DFT results

Calculations on Si,Ce-codoped polar orthorhombic ZrO2 (Pca2₁) with 3.12% Si and 3.12% Ce on the cation sites (stress-free, one quasi-random Zr30SiCeO64 cell) with r2SCAN+rVV10 (remark: not checked against measurements; uncertain, as one strain is very soft) yield a K_VRH of 166 GPa and a Hill average of the shear modulus, μ_H of 85 GPa.
With LDA, we obtain for Sr,W-codoped polar orthorhombic HfO2 (Pca2₁) with 3.12% Sr and 3.12% W on the cation sites (stress-free, one quasi-random Hf30SrWO64 cell) (remark: not checked against measurements) a K_VRH of 225 GPa and a Hill average of the shear modulus, μ_H of 113 GPa.
Calculations on o-Hf0.5Zr0.5O2 (Pca2_1) anion-doped with Se on 6.25% of the anion sublattice (stress-free, one quasi-random Hf16Zr16O60Se4 cell) with HSE (remark: not checked against measurements) yield a K_VRH of 183 GPa and a Hill average of the shear modulus, μ_H of 79 GPa.
Calculations on Si,Ti-codoped polar orthorhombic ZrO2 (Pca2₁) with 3.12% Si and 3.12% Ti on the cation sites (stress-free, one quasi-random Zr30SiTiO64 cell) with LDA (remark: not checked against measurements; the polar phase is strongly distorted) yield a K_VRH of 207 GPa and a Hill average of the shear modulus, μ_H of 82 GPa.
Calculations on polar orthorhombic (Pca21) Hf0.75Zr0.25O2 with Ti on 6.25% of the cation sites (stress-free, one quasi-random Hf23Zr7Ti2O64 cell) with HSE (remark: not checked against measurements) yield a K_VRH of 180 GPa and a Hill average of the shear modulus, μ_H of 107 GPa.
Calculations on Tm-doped tetragonal (P42/nmc) Hf0.5Zr0.5O2 with Tm on 6.25% of cation sites and compensating vacancies on 1.56% of O sites (stress-free, one quasi-random Hf15Zr15Tm2O63 cell) with r2SCAN+rVV10 (remark: not checked against measurements) yield a K_VRH of 200 GPa and a Hill average of the shear modulus, μ_H of 73 GPa.
With r²SCAN, we obtain for Pca2₁ HfO2 with 12.5% La on cation sites and compensating vacancies on 3.12% of O sites, dopants filling adjacent cation planes perpendicular to the b axis in turn (stress-free, Hf28La4O62 cell) (remark: not checked against measurements) a K_VRH of 187 GPa and a Hill average of the shear modulus, μ_H of 93 GPa.
Calculations on o-ZrO2 (Pca2_1) anion-doped with S on 1.56% of the anion sublattice (stress-free, Zr32O63S cell) with LDA (remark: not checked against measurements) yield a K_VRH of 218 GPa and a Hill average of the shear modulus, μ_H of 106 GPa.
Calculations on HfO2:Mg,Ta (3.12 and 6.25 cat%, respectively) in the monoclinic P21/c phase (stress-free, one quasi-random Hf29Ta2MgO64 cell) with r2SCAN+rVV10 (remark: not checked against measurements) yield a K_VRH of 188 GPa and a Hill average of the shear modulus, μ_H of 102 GPa.
With r2SCAN+rVV10, we obtain for t-phase HfO2 (space group P42/nmc) with 9.38 cation% La and 9.38 cation% V (stress-free, one quasi-random Hf26La3V3O64 cell) (remark: not checked against measurements; the tetragonal cell is distorted, and is tetragonal only on average) a K_VRH of 167 GPa and a Hill average of the shear modulus, μ_H of 40 GPa.
Calculations on monoclinic (P21/c) HfO2 with Sc on 6.25% of the cation sites and H on 3.12% of the anion sites (stress-free, one quasi-random Hf30Sc2O62H2 cell) with r2SCAN+rVV10 (remark: not checked against measurements) yield a K_VRH of 202 GPa and a Hill average of the shear modulus, μ_H of 101 GPa.
With r²SCAN, we obtain for Ge,Ce-codoped polar orthorhombic Hf0.5Zr0.5O2 (Pca2₁) with 3.12% Ge and 3.12% Ce on the cation sites (stress-free, one quasi-random Hf15Zr15GeCeO64 cell) (remark: not checked against measurements) a K_VRH of 203 GPa and a Hill average of the shear modulus, μ_H of 103 GPa.